Computed values

formula; space group; case; method; remark; result
beta-Si3N4; -; phosphorus-vacancy pair (P_Si–V_N), at the N site with 3 Si neighbors (average distance 1.74 Å), spin moment 0 μB in the +2 charge state and 1 μB in the +1 charge state; DD-r2SCAN; "one charge is never the lowest (negative U); one vibration describes it poorly; such barriers missed their lab check, and real ones can be far lower"; "non-radiative electron-capture barrier by Marcus theory, starting from charge state +2 1.47 eV; classical hole trapping barrier from configuration-coordinate potential energy curves, defect charge +1 before capture 0.12 eV; Marcus-theory energy barrier to hole capture, initial charge +1 0.17 eV"
atomic H adsorbed on Ru(10-15) precovered with 1.2 dmbd per nm²; -; 1.69 nm² cell, dmbd: 2,3-dimethylbutadiene; rev-vdW-DF2; this method missed its lab check on clean surfaces; ΔE_f (vs. H2(g)) -0.67 eV
amorphous InGaZnO4; -; "Zn atom (bonded to 4 O; 3.91 Å from the defect) at an O vacancy with one H 3.5 Å away (charge -1; as H on metal; the missing O was bonded to 3 In and 1 Ga; the metals nearest to the vacant site are In at 1.6 Å, In at 1.8 Å, In at 2.2 Å, Zn at 3.5 Å and Ga at 3.6 Å)"; r2SCAN; "such values missed their lab check; a learned potential made the glass; metals trap two of the electrons, and in HSE06 such forms are almost never as stable as charge +1"; "⁶⁷Zn NQCC (C_Q) 34.7 MHz; EFG asymmetry parameter η 0.25"
Sc3OsC4; Immm; -; r2SCAN; "not checked against measurements; the lattice has imaginary phonons at 295 K in one or more functionals"; "total Fermi surface area, summed over both spins 17.1 Å⁻²; v_F (Fermi-surface average) 4.62 ×10⁵ m/s; density of states at the Fermi level 0.280 states/(eV atom)"
TiO2(101) (anatase, clean surface); -; "surface Ti atom (bonded to 5 O, and to F of the adsorbate; 0.8 Å below the adsorbate-free surface's top heavy atom) beside intact adsorbed BF3, surface coverage 0.86 nm⁻²"; HSE06 ΔSCF on r2SCAN+rVV10 geometries; "its lab check passed, but had no case like this; its calibration, in a metal, may not carry over; less sure for a transition metal in a compound"; BE(Ti 2p3/2) relative to E_vac of the surface prior to adsorption (single-line experimental calibration) 463.97 eV
Hf(NH)Cl2* → HfNCl2* + H* on Hf/N-terminated HfN(100); -; -; RPBE//rev-vdW-DF2; the barrier may be too low, as DFT didn't follow the whole path; activation energy (E_a) relative to the adsorbed reactant state 1.03 eV
rutile SnO2(110) hydroxylated to 4.7 terminal OH and 4.7 bridging OH per nm²; -; "F atom (in F5W; bonded to W) of the adsorbed product of the step O-H* + WF6 → O-WF5* + HF, surface coverage 0.78 nm⁻²"; r2SCAN+rVV10; the product may have lower forms; "bond distance R(F–W) 1.87 Å; height above the topmost non-hydrogen atom of the adsorbate-free surface 3.6 Å"
formation of [WO(C2O4)(OH)(H2O)2] from [WO(OH)3(H2O)2] and C2H2O4 in aqueous solution with release of 2 H2O; -; ligand, in any protonation state: oxalate; LC-ωPBE-D3(BJ)/SMD//B3LYP-D4 with no outer waters; not checked against measurements, and ωB97M-V/SMD's mean absolute error on binding constants is 9.3 log units; decimal logarithm of the equilibrium constant K at 25 °C 10.7
bare Au(111) surface; -; reaction TiCl4 → TiCl3* + Cl* (dissociative adsorption), cell cross-section 1.16 nm² parallel to the surface; r2SCAN+rVV10; -; "TS bond length of the Ti–Cl bond that is cleaved 3.25 Å; lower bound on the imaginary frequency of the transition state 81 cm-1"
HfZrO4; Pc; antimony substituting for hafnium, M_tot = 1 μ_B at q = -2, M_tot = 0 μ_B at q = -3, metastable state at q = -3; HISS; "one charge is never the lowest (negative U); the same atoms are lower as another defect; such values missed their lab check"; vertical photoionization energy for electron emission from charge state -3 2.15 eV
clean Si(001)-(2×1) with a top layer of As; -; reaction Ga (adatom) + As (top layer) → Ga (top layer) + As (adatom) (an adatom's exchange into the top layer), cell cross-section 2.36 nm² parallel to the surface; transition-state theory on rev-vdW-DF2//r2SCAN+rVV10; not checked against measurements; "log10(k/s⁻¹) at 400 °C 1.6; log10(k/s⁻¹) at 600 °C 4.1; log10(k/s⁻¹) at 800 °C 5.7; log10(k/s⁻¹) at 1000 °C 6.8"
InGaZnO4 (R3m) with Y on 6.25% of the Zn sites (7.7×10²⁰ cm⁻³); -; crystal with Ga and Zn in separate layers, periodic array of neutral dopants, at the undoped r2SCAN lattice, no spin-orbit coupling; LAK on r2SCAN geometries; not checked against measurements; E_F − E_C (undoped host with the same number of electrons in jellium) 0.973 eV
BAs (space group F-43m) doped with Cd to 2.3×10²¹ cm⁻³ (6.25% substitution of B); -; neutral dopants on a regular lattice, r2SCAN cell of the dopant-free crystal, SOC off; r2SCAN; not checked against measurements; computed host bandgap before doping 1.364 eV
bare cubic TaN(100); -; recoil ejection of N from the surface, kick 25° from the outward normal at a random open azimuth to the N atom, which has 5 N-Ta bonds to the surface and is outermost, 0.77 nm² cell at 0 K, one trajectory after a recoil of 10.02 eV; r2SCAN molecular dynamics; -; "maximum force opposing ejection of the N atom 4.85 eV/Å; outward z-displacement of N at max. force 1.44 Å; ejection angle from the surface normal as the N clears the surface 70 degrees; kinetic energy of N parallel to the surface at the moment of escape 1.76 eV; substrate kinetic energy as the nitrogen atom escapes from the surface 0.31 eV; max. displacement in the slab as the N gets clear 0.30 Å"
a free-standing (001) film of 6 cation layers cut from antipolar orthorhombic (Pbca) HfO2; -; indexed on a 10.0 × 5.2 × 5.0 Å cell, bare, doped with 2 N for O and 1 O vacancy per 52 Å² cell, dopants in the outermost cation layer; r2SCAN+rVV10; not checked against measurements; "N dopant formation energy with NH3 as the source and H2O as the sink 2.164 eV per N; dopant-induced shift in the vacuum-level step ΔE_vac (dopant side minus far side) -1.05 eV"
reaction Si2Cl6* → 2 SiCl3* on Ni-terminated δ-Ni2Si(100) (axes b < a < c) precovered with 1.9 PF3 per nm²; -; 1.05 nm² of surface per periodic cell; r2SCAN+rVV10//rev-vdW-DF2; not checked against measurements; reaction energy with each species adsorbed separately -2.26 eV
Cl/GaAs(110) with 17.7 Cl atoms nm⁻² adsorbed on the originally clean surface; -; simulation cell with a 1.35 nm² cross-section parallel to the surface; r2SCAN+rVV10; a rebuilt layer, which a real surface needn't reach; "⟨q_Bader⟩ before modification, lifted surface Ga bonded to 4 added Cl 0.69 e; mean q_Bader(Ga) after modification, lifted surface Ga bonded to 4 added Cl atoms 1.65 e"
gas-phase reaction Cu(hfac)(PF3) → Cu(hfac) + PF3; -; hfac: hexafluoroacetylacetonato; ωB97M-V//PBE0-D3(BJ); this method missed its lab check; reaction Gibbs energy, Δ_rG, at T = 700 K and p = 1 bar 10 kJ/mol
CH2NH2(ads) → CH2(ads) + NH2(ads) on mixed-terminated (Si/Ti) Ti5Si3(0001); -; -; RPBE//rev-vdW-DF2; the program warned about an electronic state; activation energy (E_a) relative to the adsorbed reactant state 0.70 eV
aqueous cleavage of the Ge-Ge bond of GeH2-Ge on an edge of a ten-atom cage cut from germanium and capped with H, as on a (100) face (a cluster model of germanium) by HF2⁻; -; reactants plus 3 explicit H2O, etchant conc. 1 M, direct non-adduct route; ωB97M-V/SMD//B3LYP-D4; "this method missed its lab check; the change with temperature is unreliable; rough, as its top isn't a saddle; ωB97M-V's barriers for Ge and SiGe are far above those from measured etch rates"; "ΔG‡(80 °C, largest rise from reactants or any earlier minimum) 149.1 kJ/mol; log10 of the Eyring rate constant per bond (s⁻¹) at 80 °C and 1 M etchant -9.2"
the reactant complex of the gas-phase oxidative addition MoI4 + N2H4 → Mo(NH2)2I4; -; triplet; ωB97M-V//ωB97X-D3(BJ); not checked against measurements; H(298 K) − ΣH(free reactants, 298 K) -106.9 kJ/mol
H adatom on the Ir(111) surface with an initial N areal density of 3.7 nm⁻²; -; 1.61 nm² of surface per periodic cell; r2SCAN+rVV10//rev-vdW-DF2; the same calculation in rev-vdW-DF2 missed its lab check on clean surfaces; ΔE_f (vs. H2(g)) -0.61 eV
diamond cubic Si; Fd-3m; platinum-sulfur pair (Pt_Si–S_Si), charge -1, spin 1/2, about Cs symmetry, nucleus: Si with 1 Pt at 2.35 Å and 3 Si at 2.35 to 2.37 Å, 2.35 Å from the atom with the most spin, mean of 2 alike; HSE06; "this charge is never the stable one; the isotropic part lacks core polarization"; "²⁹Si HFC A_xx (principal value of smallest magnitude) -117 MHz; ²⁹Si principal hyperfine coupling constant (intermediate in magnitude) -120 MHz; largest-magnitude principal component of A(²⁹Si) -161 MHz"
bulk InN (P63mc) in which selenium occupies 6.25% of the nitrogen positions (impurity density 2.0×10²¹ cm⁻³); -; neutral dopants on a regular lattice, r2SCAN cell of the dopant-free crystal, SOC off; HSE06 on r2SCAN geometries; this method missed its lab check; computed change in the gap between the host-like VBM and CBM on doping -0.128 eV